First-principles data

| Formula | Space group | Theory | Enthalpy of formation [eV atom⁻¹] |
|---|---|---|---|
| YAuOTe | Cmme, No. 67 | r²SCAN | -2.0 |